Q: What does HSE give for tetragonal V$_{3}$CoNi$_{2}$(110) (No. 123) (5.3 Å thick) (remark: doubtful: it includes the strain energy of another functional's geometry)?
A: The surface energy is 2.93 J m-2.

Q: What does HISS give for the $\mathrm{Br_{O}}$ defect (next to 1 Ir) in tetragonal Ba$_{2}$IrO$_{4}$ (No. 139) (substituted fraction x = 1/20)?
A: The D(E) averaged from about 0.4 eV below to about 0.4 eV above E$_{F}$ is 0.130 states/eV per atom.